First-principles data

Formula; Symmetry; System; Theory; Remark; Result
gaseous AsCl2(hmds); -; name: (bis(trimethylsilyl)amino)dichloroarsine; G0W0@ωB97X-D3(BJ)//ωB97X-D3(BJ); -; "binding energy of occupied level 7, counted from the highest, with levels of like energy grouped 11.9 eV; binding energy of occupied level 8, counted from the highest, with levels of like energy grouped 12.1 eV; binding energy of occupied level 9, counted from the highest, with levels of like energy grouped 12.6 eV; binding energy of occupied level 10, counted from the highest, with levels of like energy grouped 13.6 eV; binding energy of occupied level 11, counted from the highest, with levels of like energy grouped 13.9 eV; binding energy of occupied level 12, counted from the highest, with levels of like energy grouped 14.2 eV"
α-cristobalite SiO2(101) with 4.9 single silanols per nm²; -; "reaction O-Ge(OEt)3* + H2O → O-Ge(OH)(OEt)2* + EtOH (co-reactant's ligand exchange; following O-H* + Ge(OEt)4 → O-Ge(OEt)3* + EtOH; the grafted Ge is bonded to one O of the surface), 1.63 nm² cell"; r2SCAN+rVV10; -; "TS bond length of the new Ge-O bond 1.96 angstrom; H-O distance at the transition state (a bond that the reaction forms, shorter of two) 1.21 Å; H-O distance at the transition state (a bond that the reaction forms, longer of two) 1.41 Å; transition-state O-H bond length, shorter of the two bonds broken 1.06 angstrom; transition-state O-H bond length, longer of the two bonds broken 1.21 angstrom; TS bond length of the scissile Ge-O bond 1.97 angstrom"
In-Ga-Zn oxide (amorphous, 2:3:1 metal atomic ratio); -; "O atom (neighbours Ga at 1.83 Å (which has 4 O), Zn at 1.89 Å (5 O), In at 2.16 Å (5 O); 2.97 Å from the defect) at an O vacancy (charge 0; the missing O was bonded to 2 In and 1 Ga; nearest metals Ga at 1.5 Å, In at 2.4 Å, In at 2.5 Å, Zn at 2.9 Å and Ga at 2.9 Å)"; LAK ΔSCF on r2SCAN geometries; "not checked against measurements; a learned potential made the glass"; O 1s binding energy relative to the average for oxygen in the defect-free film -0.75 eV
ordered In0.5Al0.5P; P-4m2; substitutional hydrogen impurity at the phosphorus site; r2SCAN with HSE06 band edges; a charge may not be stable; "trap level E_t − E_v (-1/-2) 2.04 eV; trap depth E_c − E_t (-1/-2) 0.23 eV"
c-C(CHCH2)CHCHCHCH/Rh(100); -; -; r2SCAN+rVV10//rev-vdW-DF2; the same calculation in rev-vdW-DF2 missed its lab check; E_f (vs. CH4(g), H2(g)) 5.00 eV
gaseous GaMe2(OH2); -; name: aquadimethylgallium; G0W0@ωB97X-D3(BJ)//ωB97X-D3(BJ); not checked against measurements; "binding energy of occupied level 13, counted from the highest, with levels of like energy grouped 24.9 eV; binding energy of occupied level 14, counted from the highest, with levels of like energy grouped 33.4 eV"
hydroxylated monoclinic HfO2 (-111) with terminal OH, bridging OH and H2O densities of 2.3, 2.3 and 2.3 nm⁻² respectively; -; reaction O-H* + Ti(OiPr)4 → O-Ti(OiPr)3* + iPrOH (first ligand exchange), 1.31 nm² cell; r2SCAN+rVV10; -; "QTAIM (Bader) charge of the reacting H atom at the transition state 0.63 e; QTAIM (Bader) charge of the reacting Ti atom at the transition state 2.32 e"
the reaction N2O* → NO* + N* on Ru(0001) precovered with 2.9 tmm per nm²; -; 1.02 nm² cell, tmm: trimethylenemethane; rev-vdW-DF2; not checked against measurements; reaction energy with each species adsorbed separately -2.04 eV
a-InZnO (In:Zn = 5:1); -; "O atom (of a hydroxyl; neighbours In at 2.13 Å (which has 6 O), In at 2.29 Å (5 O), In at 2.36 Å (6 O); H at 0.968 Å; 0.97 Å from the defect) at interstitial H (charge +1; as a hydroxyl; nearest metals In at 2.5 Å, In at 2.6 Å, In at 2.7 Å, In at 2.8 Å and In at 3.2 Å), 1 eV broadening, energy scale calibrated to ZnO's measured peak"; LAK with a full core hole on r2SCAN geometries; "such values missed their lab check; a learned potential made the glass"; "X-ray absorption onset E_onset at the O K edge (0.25 Mb criterion) 533.09 eV; spectral centroid E_c of the oxygen K-edge absorption in the range 528 to 548 eV 539.46 eV; position of the 1st of 2 absorption peaks at the O K edge 535.2 eV; E_peak (O K-edge XAS, 2nd of 2 peaks) 541.5 eV"
amorphous In-Zn oxide (In:Zn = 2:1); -; "O atom (bonded to 2 In and 1 Zn; 3.02 Å from the defect) at an O vacancy holding one H (charge +1; as H on metal; the missing O was bonded to 3 In and 1 Zn; nearest metals In at 2.1 Å, In at 2.2 Å, In at 2.5 Å, Zn at 2.7 Å and In at 3.6 Å)"; r2SCAN; "such values missed their lab check; a learned potential made the glass; includes a lasting rearrangement of the glass"; "C_Q(¹⁷O) 4.85 MHz; quadrupole asymmetry parameter η 0.46"
CH3CH(CH2)O* → CH3CHCH2* + O* on Si/Ti-terminated Ti5Si3(0001); -; -; optB88-vdW//rev-vdW-DF2; "the same calculation in rev-vdW-DF2 missed its lab check; the program warned about an electronic state; no saddle, as the path falls straight to the products; the top lies below the separated reactants or products"; activation energy along the proposed path, from the adsorbed reactant -0.04 eV
gas-phase ion-pair formation e⁻ + Nb(NtBu)Cl → Nb(NtBu)⁺ + Cl⁻ + e⁻; -; -; CCSD(T)//ωB97X-D3(BJ); "not checked against measurements; some of this molecule's thresholds have a large triples correction"; thermochemical threshold at 0 K 7.69 eV
RhSi; Pnma; Ge impurity, rich limits set by the pure elements or spontaneous vacancies, ignoring other compounds; optB86b-vdW on r2SCAN geometries; not checked against measurements; "equilibrium interstitial diffusion activation energy Q in the Rh-rich limit, measured from its lowest-energy site 4.73 eV; equilibrium interstitial diffusion activation energy Q in the Si-rich limit, measured from its lowest-energy site 3.17 eV"
In-Ga-Zn oxide (amorphous, 10:1:1 metal atomic ratio); -; "O atom (bonded to 4 In; 2.46 Å from the defect) at an O vacancy (charge +2; the missing O was bonded to 3 In; nearest metals In at 1.8 Å, In at 2.4 Å, In at 2.5 Å, In at 3.2 Å and In at 3.3 Å)"; LAK on r2SCAN geometries; "such values missed their lab check; a learned potential made the glass; the sign means little, as η is near 1"; C_Q(¹⁷O) 1.73 MHz
GaN(10-10) + 4.1 H/nm² (adsorbed on the bare surface); -; 0.99 nm² cell; r2SCAN+rVV10; from a provisional projection; "bond-averaged H-N ICOHP for added H atoms with N coordination number 1 -8.72 eV; mean ICOBI per H–N bond, added H with 1 N neighbors 0.86"
H added to a Si vacancy near the interface of amorphous SiO2 on amorphous InGaZnO4; -; 1.8 Å into the amorphous SiO2 from interface 1; HSE06; "one site in one model; one charge is only metastable; the passivant doesn't stay bonded at the defect; the defect moves or rebonds away from this site; includes a wider rearrangement of the stack; an unsure charge correction; this method missed its lab check"; ε(-1/-2) − E_VBM, a-InGaZnO4 3.20 eV
TS of water-induced W–O bond cleavage in WO2(OH)–OWO2OH, a WO3 cluster model, in aqueous solution; -; "4 further explicit waters, in pure water, hydrolysis; at this point: W-O breaks"; B3LYP-D4/C-PCM; -; "length of the W–O bond to the leaving group 3.159 angstrom; magnitude of the imaginary vibrational frequency 49 cm-1"
threefold-coordinated Si with back bonds to one Ge, one O and one Si near the interface of HfO2/SiO2 on Si-strained Si0.5Ge0.5(001); -; 0.7 Å into the Si0.5Ge0.5 from interface 1, the upper (001) face of Si0.5Ge0.5 against SiO2, total charge 0, reaction: Si• + NH3 → Si-NH2 + H; r2SCAN+rVV10; "one path at one site in one model; the released atom ends up bonded, not free; not checked against measurements"; "E_IS relative to neutral DB + NH3(g) -2.14 eV; transition-state energy relative to the isolated neutral dangling bond and gas-phase NH3 0.66 eV; energy of the reaction-path end point relative to the neutral dangling bond and NH3 at infinite separation -0.90 eV"
4H-SiC; P63mc; C on Si's site next to F on C's site, on the hexagonal site of Si and the quasi-cubic site of C, net spin 1 μB at charge +2 and 0 μB at charge +1; HSE06; "may be a broken-symmetry spin state; such values missed their lab check"; "relaxation energy in charge state +2, from the equilibrium geometry of charge state +1 0.51 eV; relaxation energy in charge state +1, from the equilibrium geometry of charge state +2 0.37 eV"
Zr in place of Al at the Σ = 5 (310) symmetric tilt grain boundary (tilt axis [001]) in θ-CuAl2; -; substituting on the most compressed Al site, one solute atom per 0.91 nm²; r2SCAN; not checked against measurements; solute segregation energy, referenced to a substitutional site in bulk CuAl2 (negative values favour segregation) 1.29 eV
hydroxylated wurtzite ZnO(0001), with 5.6 bridging OH per nm²; -; "N atom (bonded to 2 C and Hf; one of 2 alike) of intact adsorbed HfCp(NMe2)3, coverage 0.92 per nm²"; PBEsol ΔSCF on r2SCAN+rVV10 geometries; "its lab check passed, but had no case like this; the slab has an unscreened polarization field; partly dissociated, with a bond stretched by over 18%; the slab's own field lowers the top's lines by roughly 0.2 eV against the substrate's; a bond of the surface opens"; N 1s binding energy (referenced to the vacuum level of the adsorbate-free surface, calibrated to one measured line) 400.24 eV
In-Ga-Zn oxide (amorphous, 1:1:2 metal atomic ratio); -; "O atom (bonded to 1 In and 2 Ga; 2.63 Å from the defect) at an O vacancy with one H 2.1 Å away (charge -1; as H on metal; the missing O was bonded to 2 Ga and 1 Zn; the metals nearest to the vacant site are Ga at 1.4 Å, Ga at 1.4 Å, Zn at 2.1 Å, In at 3.1 Å and Zn at 3.1 Å)"; r2SCAN; "not checked against measurements; a learned potential made the glass; metals trap two of the electrons, and in HSE06 such forms are almost never as stable as charge +1; without the cell's charged background, about 0.2 eV higher per unit of positive charge; with the core hole its sign may differ"; "initial-state contribution to the O 1s binding energy shift from the average over O atoms in the defect-free film 0.15 eV; change in the atom's initial-state O 1s binding energy on introducing the defect 0.23 eV"
monoclinic ZrO2; -; pair made of a substitutional silicon impurity at the zirconium site and a substitutional aluminum impurity at the zirconium site, charge -1, C1 symmetry, local vibrational mode: the 2nd highest of 3; PBEsol at r2SCAN's lattice; its lab check passed, but had no case like this; ω_harm (72-site cell, 1 k-point) 854 cm-1
Si–C bond cleavage by aqueous F⁻ in the low-k organosilicate cluster model SiF3-CH3; -; 6 further explicit waters, etchant at 1 mol/L, associative path; r2SCAN-D4/SMD//B3LYP-D4; "this method missed its lab check; no saddle was found, so a constrained structure stands in for it"; Gibbs free energy of the first transition state (Si-F bond formation) relative to the separated reactants at 25 °C 24.7 kJ/mol
silicon (111) terminated atop every surface silicon atom by hydrogen, with 5.2 hydrogen per nm² exchanged for chlorine; -; one impact of a neutral 25 eV Ar atom, incident along the normal, aimed at a point 0.1 Å from the highest Si atom, on a line that passes 0.10 Å from H 1.5 Å above the top and 0.10 Å from Si at the top, slab at 0 K, at the moment of the greatest force on the projectile; PBEsol on r2SCAN geometries; "not checked against measurements; one trajectory, not a mean"; E_pot relative to the resting slab plus the isolated projectile 7.03 eV
amorphous InGaZnO4 with a surface OH density of 6.9 nm⁻²; -; band of the antisymmetric C-H stretch of CH3 bonded to C (6 modes per cell) at the reacting site after the step O-H* + Si(OEt)4 → O-Si(OEt)3* + EtOH, 1.2 nm² cell; r2SCAN+rVV10; "such values missed their lab check in r2SCAN+rVV10; one small patch, and a learned potential made the glass; the product may have lower forms"; "harmonic vibrational frequency (intensity-weighted average) 3091 cm-1; anharmonic vibrational frequency in the Morse approximation 2963 cm-1; harmonic frequency with H replaced by D 2290 cm-1"
a regular Si-Si bond with added 2 F near the interface of SiO2 on Si0.5Ge0.5(001) strained to Si; -; 1.6 Å into the Si0.5Ge0.5 from interface 1; r2SCAN; "one site in one model; its depth differs with its charge; not checked against measurements"; "binding energy (positive if bound) relative to 2 separate atoms of interstitial F 8.4 Å into the Si0.5Ge0.5 (Fermi level at the VBM of Si0.5Ge0.5) 4.04 eV; binding energy (positive if bound) relative to 2 separate atoms of interstitial F 8.4 Å into the Si0.5Ge0.5 (Fermi level at mid-gap of Si0.5Ge0.5) 4.17 eV; binding energy (positive if bound) relative to 2 separate atoms of interstitial F 8.4 Å into the Si0.5Ge0.5 (Fermi level at the CBM of Si0.5Ge0.5) 3.75 eV"
pristine copper (100) substrate; -; "C atom (in C2H5; bonded to 3 H and C) of the adsorbed product of the step ZnEt2 → ZnEt* + Et*, coverage 0.99 per nm²"; PBEsol ΔSCF on r2SCAN+rVV10 geometries; "its lab check passed, but had no case like this; the product may have lower forms"; E_B(C 1s) (E_F = 0, calibrated to one experimental line) 284.20 eV
wurtzite BeO doped with 4.17% Zn on the cation sites; -; stress-free, one quasi-random Be46Zn2O48 cell, uniform polarization reversal through the layered hexagonal structure; PBEsol; not checked against measurements; "ferroelectric switching barrier 290.5 meV per formula unit; ΔE between final and initial polarization states, E_final − E_initial, with dopants kept on their original sites 0.0 meV per formula unit"
gaseous V(SMe)4; -; name: tetrakis(methanethiolato)vanadium; binary-encounter-Bethe (BEB) theory on Hartree-Fock orbitals with an ωB97M-V threshold; "not checked against measurements; its ionization threshold is unsure"; "total cross section for ionization by electron impact at 70 eV 29.3 Å²; total cross section for ionization by electron impact at 100 eV 28.0 Å²; total cross section for ionization by electron impact at 200 eV 21.7 Å²; total cross section for ionization by electron impact at 500 eV 12.5 Å²; total cross section for ionization by electron impact at 1000 eV 7.54 Å²"
cubic Y2O3; Ia-3; substitutional scandium impurity at the yttrium site, in its lowest form at each charge; DD-r2SCAN; not checked against measurements; "relaxation volume for q = -1, E_F at the VBM -4.5 Å3; Ω_rel for q = -1 with E_F at the conduction-band minimum -9.2 Å3"
rutile TiO2 with 1 Y for Ti and 1 Cl for O in 16 formula units; -; lowest arrangement found, stress-free, space group Cm; HSE06 on r2SCAN+rVV10 geometries; "not checked against measurements; the rutile cell can't hold a distortion that may lower it"; theoretical bandgap 3.57 eV